Computed values

When a free-standing (011) film of 8 cation layers cut from polar orthorhombic (Pca21) HfO2 (polar axis c, with 2 × (OH⁻ added on the positive face and H⁺ added on the negative face) per 37 Å² cell) is calculated with LDA on r2SCAN+rVV10 geometries (remark: not checked against measurements; includes the effect of the field from its faces' net charge; it may have no barrier to the lower form; only metastable), the surface excess energy per unit area relative to the parent crystal and gaseous H$_2$O at 0 K, averaged over both sides is 1.062 J/m² and the total energy referenced to the bulk monoclinic (P21/c) crystal and isolated H$_2$O molecules at T = 0 K is 356.2 meV per cation. We ran transition-state theory on optB88-vdW//r2SCAN+rVV10 on the reaction O-H* + AlMe2(OiPr) → O-AlMe2* + iPrOH (AlMe2(OiPr) = isopropoxodimethylaluminium) at a full inhibitor layer of acetic acid (bound by AcOH + OH* → C2H3O2* + H2O; 3.4 per nm²), less one molecule per cell, on amorphous SiO$_2$ with 4.1 OH/nm² (1.45 nm² cell, gas at 10 Pa) (remark: not checked against measurements; one patch of a glass that a learned potential made; the slab has a lower form; with estimated vibrations) and found that its Arrhenius activation energy at 250 °C, relative to the adsorbed state is 0.29 eV, its log10(k/s⁻¹) from the adsorbed state at 250 °C is 10.3, its log10 of the backward rate constant (s⁻¹) at 250 °C is 4.6, its E$_a$,des of the gaseous product at 250 °C (Arrhenius) is 1.12 eV, its log10 k$_{des}$ (k$_{des}$ in s⁻¹) for the gaseous product at 250 °C is 6.2 and its log10 of the reaction probability at 250 °C is 0.0. We ran ωB97M-V//ωB97X-D3(BJ) on the dissociation of an isolated RhF$_6$ molecule into RhF$_5$ and F⁻ upon capture of a free electron (remark: not checked against measurements; far from the other functionals) and found that its thermochemical threshold at 0 K is -1.74 eV. When a Rh dopant on an Al site in alpha-Al$_2$O$_3$ (R$\bar{3}$c) is calculated with r²SCAN, the closest rhodium–oxygen distance, charge state +3 is 1.89 Å, the off-center distance of the Rh dopant, charge state +3 is 0.08 Å, the closest rhodium–oxygen distance, charge state +2 is 1.92 Å, the off-center distance of the Rh dopant, charge state +2 is 0.07 Å, the closest rhodium–oxygen distance, charge state +1 is 1.95 Å and the off-center distance of the Rh dopant, charge state +1 is 0.05 Å. We ran r2SCAN ΔSCF on r2SCAN+rVV10 geometries on an O atom (bonded to H and O, and to Mo of the surface; donating an H bond to O) of intact adsorbed H2O2 on Mo(110) with one threefold-site O atom per two top-layer Mo atoms (2×1 periodicity) (coverage 0.89 per nm²) (remark: at best metastable, as a reacted form is lower) and found that its O 1s binding energy (referenced to the Fermi level, calibrated to one measured line) is 533.14 eV. When the surface step Ru(CH$_2$C(CH)CH$_2$)(CO)$_3$* → Ru(CO)$_3$* + CH$_2$C(CH)CH$_2$* on the Ru(10$\bar{1}$1) surface is calculated with harmonic transition-state theory on optB88-vdW//rev-vdW-DF2 (remark: the same calculation in rev-vdW-DF2 missed its lab check on barriers; only an estimate, as no saddle converged), the log₁₀ of the forward rate constant k$_f$ (s⁻¹) at 200 °C is 7.8, the log₁₀ of the forward rate constant k$_f$ (s⁻¹) at 300 °C is 8.7 and the log₁₀ of the forward rate constant k$_f$ (s⁻¹) at 400 °C is 9.3. We ran PBEsol on r2SCAN+rVV10 geometries on perovskite SrTiO3 with 1 Zr for Ti in 4 formula units ((111) film at -2% biaxial strain, space group P1, pseudocubic axes a ≤ b ≤ c) (remark: not checked against measurements; for one orientation of the dopants) and found that its mean Born dynamical charge of titanium in the a direction is 6.85 e, its average Ti Born charge Z* parallel to b is 6.90 e, its site-averaged BEC of Ti along c is 6.54 e, its mean Born dynamical charge of oxygen in the a direction is -3.08 e, its average O Born charge Z* parallel to b is -3.10 e and its site-averaged BEC of O along c is -3.05 e. We ran ωB97M-V//ωB97X-D3(BJ) on the dissociation of gas-phase LaBr$_2$(NH$_2$)⁺ into LaBr(NH$_2$)⁺ and Br (remark: not checked against measurements) and found that its D(0 K) is 1.39 eV. When an In atom (neighbours O at 2.08, 2.08, 2.15 and 2.20 Å; H at 1.82 Å; nearest metal In at 3.17 Å; 1.82 Å from the defect) at interstitial H (charge -1; as H on metal; nearest metals In at 1.8 Å, Ga at 2.7 Å, Zn at 2.9 Å, Ga at 2.9 Å and In at 2.9 Å) in a-InGaZnO$_4$ obtained at a quenching rate of 3 K ps⁻¹ is calculated with LAK on r2SCAN geometries (remark: such values missed their lab check, which had only other elements; a learned potential made the glass; usually not the lowest form at this charge; includes a lasting rearrangement of the glass), the C_Q(¹¹⁵In) is 222 MHz and the asymmetry parameter of the nuclear quadrupole interaction is 0.87. We ran PBEsol ΔSCF on r2SCAN+rVV10 geometries on a surface Ti atom (bonded to 2 H and 8 Si, and to C of the adsorbate; level with the adsorbate-free surface's top heavy atom) beside reacted Sn(NMe2)4 (split into C2H6NSn (on Si and Ti), 2 × C2H6N (on Ti) and C2H6N (on Si)) on pristine C54 TiSi$_2$(001) (coverage 0.64 per nm²) (remark: its lab check passed, but had no case like this; the thin slab distorts; the surface is metastable, as it has a lower form; its calibration, in a metal, may not carry over; other products may be lower) and found that its Ti 2p3/2 binding energy (referenced to the Fermi level, calibrated to one measured line) is 453.83 eV. We ran transition-state theory on r2SCAN+rVV10 on the reaction Si2H5* + H* → SiH2* + SiH4(g) (elimination from an adsorbed fragment; the group's SiH3 leaves with the other site's H, and its Si atom bonds to that site) at the two atoms of one dimer (Ge-Si2H5 and Ge-H) on otherwise H-covered Si(001)-2×1 (2.36 nm² cell) (remark: not checked against measurements; a lower path may exist) and found that its log10 of the rate constant in s⁻¹ at 400 °C is -2.1, its log10 of the rate constant in s⁻¹ at 600 °C is 1.9, its log10 of the rate constant in s⁻¹ at 800 °C is 4.4 and its log10 of the rate constant in s⁻¹ at 1000 °C is 6.1. We ran ωB97M-V//PBE0-D3(BJ) on the gas-phase reaction GaF3 + H2O → GaF2(OH) + HF (remark: not checked against measurements; the saddle lies below the separated products; the reactants first form a complex; the barrier from the reactants' complex may be much higher) and found that its H$_{TS}$ − ΣH(separated reactants) at 298 K, one step is -33.5 kJ/mol, its activation Gibbs energy ΔG‡ at 298 K and 1 bar for a single step, with separated reactants as the zero of energy is 7 kJ/mol, its activation Gibbs energy ΔG‡ at 500 K and 1 bar for a single step, with separated reactants as the zero of energy is 36 kJ/mol and its activation Gibbs energy ΔG‡ at 700 K and 1 bar for a single step, with separated reactants as the zero of energy is 64 kJ/mol.